Simulation summary

mBJ gives Li4BaSb2 (lithium barium antimonide) (#166) a hole effective mass (harmonic mean over directions) of 0.406 m0.